formula & space group & system & functional & result & experimental value \\
\hline
Zr3WRu2Si3 & Amm2 & (001)-plane biaxial strain: -1.5% & PW91 & theoretical bandgap energy 0.00 eV & - \\
PbGeSi4N8 & R3m & - & GFN1-xTB (tight binding) & direction-averaged hole mass m_h (harmonic mean) 2.939 m_0; Hill shear modulus 143.9 GPa; VRH Young's modulus 345.4 GPa; elastic stiffness constant C11 397.0 GPa; elastic stiffness constant C12 92.13 GPa & - \\
diantimony trisulfide & R-3m & - & PBE+D3(BJ) & unit cell dimension a 3.879 Å; c-axis length 27.16 Å; ρ 4.782 g/cm3; mean NN distance 2.705 Å & Sb2S3 (Pnma): density 4.64 g/cm³ (288 to 298 K) \\
W3Zr4MoSi8 & Pm & - & DFT-r2SCAN & volume per atom 15.8 Å³/atom & - \\
Pt4AgCuIn2 & P4/mmm & -1.5% uniaxial strain parallel to [110] & DFT (LDA) & mean lateral strain ε_lat 0.499 % & - \\
NaPbI3 & Pm-3m & - & MS2 & electron band mass 0.16 m_0 & - \\
SnMgO2 & P4mm & - & PBE+D3(BJ) & softest optical mode frequency at q = 0 (negative if unstable) 195.4 cm⁻¹ & - \\
Zn2AsBr & P3m1 & - & PBE+D3(BJ) & density of electronic states g(E) within roughly 0.4 eV on either side of the Fermi level 0.245 states/eV per atom & - \\